According to HSE06+D3(BJ), a V_S–2F complex near the a-HfO2/monolayer MoS2 interface (1.5 Å into the monolayer MoS2 from interface 1) (remark: one site in one model; not checked against measurements) has a binding energy (positive if bound) relative to 2 separate atoms of interstitial F 0.3 Å into the monolayer MoS2 (Fermi level at mid-gap of monolayer MoS2) of 0.95 eV and a binding energy (positive if bound) relative to 2 separate atoms of interstitial F 0.3 Å into the monolayer MoS2 (Fermi level at the CBM of monolayer MoS2) of -1.29 eV.